DFT results

crystal, symmetry, case, theory, remark, calculated band gap [eV], experiment
CrB-type VB, Cmcm, "(100) surface, 9.0 Å film", DFT-PBEsol, -, 0.00, "bulk VB (Cmcm): band gap 0 eV (metallic, no gap)"
NbTi₂Te₂Se₄, "C2/m, #12", -, DFT-HSE06, -, 0.00, -
La₂Pd₂SiAs, "P6̄m2, #187", "(112̄0) surface, 6.4-Å-thick slab", DFT-r2SCAN, -, 0.00, -
TiMoC, -, "thin film exposing the (110) face, ~8 Å thick, outermost Ti replaced by Zr", DFT-HSE06, -, 0.00, -
Pt₂Ga₂Al, "P3̄m1, #164", "(0001) surface, 10.3-Å-thick slab", DFT-PBEsol, -, 0.00, -
TiWO₄, "Pnc2, #30", -, HSEsol, -, 0.00, -
Ba₄SrAu, "P2₁/m, #11", "(010) surface, 16.7-Å-thick slab", DFT-r2SCAN, -, 0.00, -
Hg₂ZnS₃, "Cmc2₁, #36", -, HSEsol, -, 1.14, -
RuCo2GeSi2, P4mm, "(110) surface, 4.1 Å film", DFT-HSE06, -, 0.00, -
NaLiZnTe₂, "P3m1, #156", "(112̄0) surface, 11.0-Å-thick slab", DFT-HSE06, -, 2.48, -
Sc₃IrGa₂Al₃, -, "thin film exposing the (101̄0) face, around 12 Å in thickness, indices relative to the ordered structure's axes", DFT-HSE06, -, 0.00, -
SrAgAl₂Si, "Imm2, #44", "(010) surface, 8.8-Å-thick slab", HSE12s, -, 0.00, -
Zr₃In, "P6₃/mmc, #194", "(101̄0) surface, 10.8-Å-thick slab", DFT (LDA), -, 0.00, -
Cd₂HgSeTe₂, "I4̄m2, #119", -, DFT-HSE06, -, 0.77, -
Nb₄WSi₃, "I4/mcm, #140", "(101) surface, 11.2-Å-thick slab", SCAN+rVV10, -, 0.00, -
BaCuBSe₃, "C2/m, #12", "(100) surface, 15.4-Å-thick slab", DFT-HSE06, "doubtful: the cells may differ in a second way, such as a distortion that only some of them made, so their differences needn't come from the stated change", 1.29, -
PdPtGe, "I4̄m2, #119", "(100) surface, 9.9-Å-thick slab", DFT-HSE06, -, 0.00, -
BaPd₂Au, "R3̄m, #166", -, MS-B86bl, -, 0.00, -
beta-RbCrCl₃, -, "(110) surface, 12.0-Å-thick slab", DFT-HSE06, "not the ground state; doubtful: the cells may differ in a second way, such as a distortion that only some of them made, so their differences needn't come from the stated change", 3.26, -
AgGaTe₂, "P2₁/c, #14", "(100) surface, 7.6-Å-thick slab", r²SCAN+rVV10, -, 1.54, "bulk AgGaTe2 (chalcopyrite, I-42d): band gap 1.32 eV (298 K, direct)"
Li₂RaSiS₄, "I4̄2m, #121", "(100) surface, 13.2-Å-thick slab", DFT-r2SCAN, -, 3.15, -
Ta₃V₂Si, "Cmmm, #65", -, OFR2, -, 0.00, -
Ir4NiPd4, Imm2, -, DFT-HSE06, -, 0.00, -
Sn₅S₆, "C2/m, #12", "(010) surface, 11.2-Å-thick slab", DFT-HSE06, -, 1.09, -